We ran r2SCAN on CuGaSeS (space group No. 24) and found that its (∂E_g/∂T)_V at T ≈ 300 K (fixed cell, r²SCAN phonons) is -0.133 meV/K.